DFT results

Compound  Space group  System  Method  Remark  Isotropic HFCC for ¹³C [MHz]  Dipolar ¹³C hyperfine coupling constant T (A∥ = a_iso + 2T) [MHz]
4H-SiC  P63mc  Cl on C's site, 4H polytype, charge 0, spin 1/2, on the hexagonal site of C, about Cs symmetry, nucleus: C with 4 Si at 1.83 to 1.90 Å, 1.83 Å from the atom with the most spin  r²SCAN on HSE06 geometries  in a test radical the isotropic part was over 25% off the all-electron value  26.0  2.69